Calculated properties

With DFT-r2SCAN, we obtain for the Ag$_{2}$Au$_{6}$Ge (010) surface (Cmmm) (7.0 Å film) a density of electronic states g(E) within roughly 0.2 eV on either side of the Fermi level of 0.356 states/eV per atom.
Calculations on the CrBa$_{3}$N$_{3}$ (0001) surface (P6$_{3}$/m) (5.4 Å film) with DFT-r2SCAN yield a computed band gap E$_{g}$ of 0.27 eV.
Calculations on Mn$_{4}$BrClI$_{10}$ (Imm2) with r2SCAN+rVV10 yield a formation energy from the elements of -0.90 eV atom⁻¹.
With DFT-r2SCAN, we obtain for MnKTe$_{2}$ (I$\bar{4}$m2) a density of electronic states g(E) within roughly 0.2 eV on either side of the Fermi level of 0.384 states/eV per atom, a mean Fermi speed of 4.115 10⁵ m/s, a spin polarization near the Fermi level of 99.46 % and a largest on-site spin moment of 4.262 μ_B.
With r2SCAN+rVV10, we obtain for the Al$_{3}$RhSc$_{3}$Si$_{2}$ (10$\bar{1}$0) surface (P$\bar{6}$2m) (11.4 Å film) a work function φ of 3.49 eV.
With DFT-HSE06, we obtain for the (100) surface of RaAgPoF (P4/nmm) (7.0 Å film) a CBM depth below vacuum of 2.32 eV.
With DFT-HSE06, we obtain for Zr2TaGe6 (C222) (remark: doubtful: it includes the strain energy of another functional's geometry) a formation energy from the elements of -0.48 eV atom⁻¹.
Calculations on a neutral V$_{\mathrm{Te}}$ center (site 3 of 5) in Sn$_{2}$Ge$_{4}$SeTe$_{5}$ (P1) (24-atom cell, from the pure elements) with DFT-HSE06 (remark: doubtful: it includes the strain energy of another functional's geometry) yield a ΔE$_{f}$ of 1.86 eV.